Calculated properties

compound	theory	energy from the start [eV]
Si: silicon with 2 O and 1 S added, and 1 Si removed, in charge state +2, structure eaeafd	PBEsol	-1.29